Computed values

| Formula | Symmetry | System | Functional | Remark | net spin magnetisation per cell [μB] | Largest local magnetic moment (spin contribution) [μB] |
|---|---|---|---|---|---|---|
| RbAgSe$_{3}$ | C2/c, monoclinic | point defect Sb$_{\mathrm{Se}}$ (4-fold site), 1/18 substitution | r2SCAN+D4 | - | 1 | 0.279 |
| 4H-SiC | P63mc | W substituting for Si (site 1 of 2), 1 in 16 | r2SCAN+rVV10 | - | 2 | 0.903 |
| Bi$_{2}$Si$_{3}$O$_{9}$ | P6$_{3}$/m, hexagonal | point defect Hg$_{\mathrm{Bi}}$, 1/4 substitution | DFT-PBEsol | doubtful | 0.434 | 0.054 |
| Mn$_{2}$CoAl | F$\bar{4}$3m, cubic | point defect W$_{\mathrm{Co}}$, dopant: W, 12.5% | SOGGA11 | doubtful | 13.09 | 2.556 |